When a sheet of GeSb2S4 (+0.5% biaxial strain in its plane) is calculated with optB88-vdW (remark: doubtful), the electron affinity is 5.1 eV.
When NbSi$_2$C$_3$ [P3m1] (-1.2% equibiaxial strain in (11$\bar{2}$0)) is calculated with DFT-r2SCAN, the volume is 11 Å³ per atom.
When ordered ZnSe$_{0.4}$Te$_{0.6}$ [I$\bar{4}$m2] (-1.5% uniaxial strain parallel to [001]) is calculated with PET-OMat-S+D3(BJ) (machine-learned potential), the energy relative to the unstrained cell is 0.703 meV/atom and the uniaxial stress, positive in tension is -0.577 GPa.
When Hf2Ta3Nb2C7 [I4mm] (-1% biaxial strain in the (001) plane) is calculated with MACE-MPA-0 (machine-learned potential), the energy relative to the unstrained cell is 5.803 meV/atom and the mean in-plane stress, positive in tension is -8.187 GPa.
We ran DFT-r2SCAN on ScIrSb [P$\bar{6}$2m] and found that its volume is 19 Å³ per atom.
We ran DFT-r2SCAN on FeCo$_2$Nb$_2$O$_8$ [C2/c] and found that its net moment is 0.8 μB per atom.
We ran PBE+D3(BJ) on an ultrathin sheet of BAs and found that its lowest optical phonon at the zone centre (negative if imaginary) is 178.2 cm⁻¹.
We ran DFT (LDA) on CsCl-type CsBr [Pm$\bar{3}$m] (pressurized to 6 GPa) and found that its volume is 30 Å³ per atom.
When Fe4CoPtNi2 [P4/mmm] is calculated with MACE-MPA-0 (machine-learned potential), the lowest optical phonon at the zone centre (negative if imaginary) is -87.25 cm⁻¹.
We ran DFT-PBE on Li$_2$Sn$_2$C$_3$ [R3m] (biaxially strained by +1.6% in the (0001) plane, cell otherwise fixed) and found that its density of states within about 0.2 eV of the Fermi level is 0.370 states/eV per atom, its energy relative to the unstrained cell is 4.881 meV/atom and its mean in-plane stress, positive in tension is 3.069 GPa.
When Sr$_2$GdIrO$_6$ [R$\bar{3}$] is calculated with PBE+U, the largest spin moment on one atom is 6.830 μB.
When Ag$_2$CuIn [P4/mmm] is calculated with vdW-DF-C09, the volume is 17 Å³ per atom.